DFT results

We ran RPBE on a single Co adatom on the Ta(110) surface alloy with 25 at.% Mo in the outermost layer (remark: not checked against measurements; functionals disagree on its spin; the added element's arrangement is assumed) and found that its minimum activation energy for surface diffusion by hopping is 0.633 eV.
When an individual In atom on an uncovered GaN(10-10) substrate is calculated with PBEsol (remark: the same calculation in r2SCAN+rVV10 missed its lab check on barriers), the minimum activation energy for surface diffusion by hopping is 0.205 eV and the adatom migration barrier for hopping in the second most favorable direction is 0.816 eV.
We ran r2SCAN+rVV10 on an individual Al adatom on W(110) at +1.5% (tensile) in-plane biaxial strain (remark: not checked against measurements) and found that its minimum activation energy for surface diffusion by hopping is 0.610 eV.
When a single Zn adatom supported on a MoTe2 monolayer sheet is calculated with r2SCAN+rVV10 (remark: this method missed its lab check on barriers), the minimum activation energy for surface diffusion by hopping is 0.037 eV.
We ran PBEsol on an individual platinum atom adsorbed on the (111) surface of aluminum under an equibiaxial compressive strain of 1.5% (remark: not checked against measurements) and found that its minimum activation energy for surface diffusion by hopping is 0.093 eV and its exchange diffusion barrier with a surface atom is 0.493 eV.
We ran rev-vdW-DF2 on an individual Cl atom on an uncovered MgO(100) substrate (remark: the same calculation in r2SCAN+rVV10 missed its lab check on barriers) and found that its minimum activation energy for surface diffusion by hopping is 0.202 eV.
When a single Zr adatom on Cu(111) is calculated with PBEsol (remark: the same calculation in r2SCAN+rVV10 missed its lab check on barriers; functionals disagree on its spin), the minimum activation energy for surface diffusion by hopping is 0.035 eV.
We ran PBEsol on Au_1 on Zn(0001) (remark: the same calculation in r2SCAN+rVV10 missed its lab check on barriers) and found that its minimum activation energy for surface diffusion by hopping is 0.101 eV and its exchange diffusion barrier with a surface atom is 0.618 eV.
We ran r2SCAN+rVV10 on O_1 on Mg(0001) (remark: this method missed its lab check on barriers) and found that its minimum activation energy for surface diffusion by hopping is 0.898 eV.
When a single W adatom on bare WC(0001), ending in W is calculated with rev-vdW-DF2 (remark: the same calculation in r2SCAN+rVV10 missed its lab check on barriers), the minimum activation energy for surface diffusion by hopping is 0.542 eV.
When an individual V adatom on the (110) face of vanadium is calculated with RPBE (remark: the same calculation in r2SCAN+rVV10 missed its lab check on barriers; functionals disagree on its spin; the slab's magnetism may be an artefact), the minimum activation energy for surface diffusion by hopping is 0.105 eV.
When a single Ge adatom on the bare wurtzite ZnO(10-10) surface is calculated with r2SCAN+rVV10 (remark: this method missed its lab check on barriers; a lower site may have been missed; the adatom is metastable, as it's lower once it enters or rearranges the surface), the minimum activation energy for surface diffusion by hopping is 0.208 eV and the adatom migration barrier for hopping in the second most favorable direction is 1.296 eV.
When the Ru adatom on pseudomorphic 2 ML Cu/Mo(110) is calculated with r2SCAN+rVV10 (remark: not checked against measurements; the search for paths was incomplete; a lower route may have been missed; the adatom is metastable, as it's lower once it enters or rearranges the surface; it may sink or react before it hops; the adatom is partly embedded, or the surface buckles under it; probably depends on the cell's size; functionals disagree on its spin; the added element's arrangement is assumed), the minimum activation energy for surface diffusion by hopping is 0.405 eV.
When an individual gold atom adsorbed on the (111) surface of rhodium under an equibiaxial compressive strain of 3% is calculated with r2SCAN+rVV10 (remark: not checked against measurements; the slab's magnetism may be an artefact), the minimum activation energy for surface diffusion by hopping is 0.118 eV.
When a single Co adatom on two layers of pseudomorphic Ru on Pt(111) is calculated with r2SCAN+rVV10 (remark: not checked against measurements; the added element's arrangement is assumed), the minimum activation energy for surface diffusion by hopping is 0.265 eV.
We ran PBEsol on Bi_1 on Pd(100) (remark: the same calculation in r2SCAN+rVV10 missed its lab check on barriers) and found that its minimum activation energy for surface diffusion by hopping is 1.035 eV and its exchange diffusion barrier with a surface atom is 1.204 eV.
When Ni₁ on 3% biaxially strained (tensile) graphene is calculated with rev-vdW-DF2 (remark: the same calculation in r2SCAN+rVV10 missed its lab check on barriers), the minimum activation energy for surface diffusion by hopping is 0.266 eV.
We ran HSE06//r2SCAN+rVV10 on an adsorbed Mg monomer on fully F-capped Si(111) (one F per topmost Si) (remark: the same calculation in r2SCAN+rVV10 missed its lab check on barriers; the program warned about an electronic state; an idealized termination) and found that its minimum activation energy for surface diffusion by hopping is 0.164 eV.
When a lone chromium adatom on otherwise adsorbate-free β-Si3N4(0001) is calculated with rev-vdW-DF2 (remark: the same calculation in r2SCAN+rVV10 missed its lab check on barriers; a lower route may have been missed; the adatom is metastable, as it's lower once it enters or rearranges the surface; it may sink or react before it hops; it lies within the top layers, so is no ordinary adatom; functionals disagree on its spin; the surface is metastable, as it has a lower form), the minimum activation energy for surface diffusion by hopping is 1.443 eV.
When an individual tungsten adatom on the surface of monolayer 1T-HfSe2 is calculated with HSE06//r2SCAN+rVV10 (remark: the same calculation in r2SCAN+rVV10 missed its lab check on barriers), the minimum activation energy for surface diffusion by hopping is 1.193 eV.
When Au_1 on Ir(110) is calculated with RPBE (remark: the same calculation in r2SCAN+rVV10 missed its lab check on barriers), the minimum activation energy for surface diffusion by hopping is 0.384 eV, the adatom migration barrier for hopping in the second most favorable direction is 0.639 eV and the exchange diffusion barrier with a surface atom is 1.222 eV.
We ran RPBE on an individual O atom on an uncovered ZrN(100) substrate (remark: the same calculation in r2SCAN+rVV10 missed its lab check on barriers; the program warned about an electronic state) and found that its minimum activation energy for surface diffusion by hopping is 0.455 eV.
We ran RPBE on Hf_1 on Ru(10-10) (remark: the same calculation in r2SCAN+rVV10 missed its lab check on barriers; the program warned about an electronic state; the slab's magnetism may be an artefact) and found that its minimum activation energy for surface diffusion by hopping is 0.073 eV and its adatom migration barrier for hopping in the second most favorable direction is 1.154 eV.